DFT results

| Formula | Symmetry | System | Method | Remark | Surface energy per unit area [J m-2] |
|---|---|---|---|---|---|
| PdNiZnIn | F-43m | (110) surface, 4.3 Å film | DFT (LDA) | doubtful: it includes the strain energy of another functional's geometry | 1.6 |
| Nb3As2P(010) slab | Imm2, No. 44 | 15.2 Å film | DFT-PBEsol | - | 2.8 |
| Hf2CSe(11-20) slab | R3m, No. 160 | 5.1 Å film | HSE03 | doubtful: it includes the strain energy of another functional's geometry | 2.1 |
| Fe5Ir(100) slab | Cmmm, No. 65 | 4.0 Å film | DFT-HSE06 | doubtful: it includes the strain energy of another functional's geometry | 2.3 |
| Ba2Au6ZnGa | R-3m | (11-20) surface, 10.3 Å film | DFT-HSE06 | doubtful: it includes the strain energy of another functional's geometry | 0.6 |
| FeCoPtNi(100) slab | I-4m2, No. 119 | 7.3 Å film | DFT-PBEsol | - | 2.6 |
| CoNi2Sn4(001) slab | C2/m, No. 12 | 10.0 Å film | DFT (LDA) | doubtful: it includes the strain energy of another functional's geometry | 1.1 |
| Hf5In(110) slab | P4/mmm, No. 123 | 8.8 Å film | PET-OMat-S (machine-learned potential) | - | 1.5 |
| ordered Ba0.5Ca1.5Ge(110) slab | Pmc2_1, No. 26 | 13.0 Å film | SevenNet-l3i5 (machine-learned potential) | - | 0.4 |
| Sc3Cu2Al(101) slab | P4/mmm, No. 123 | 6.1 Å film | DFT-r2SCAN | - | 1.7 |
| FeAs4(001) slab | C2/m, No. 12 | 9.3 Å film | DFT-HSE06 | doubtful: it includes the strain energy of another functional's geometry | 1.6 |
| BaSn2Te3(100) slab | C2/c, No. 15 | 14.0 Å film | TM | doubtful: it includes the strain energy of another functional's geometry | 0.3 |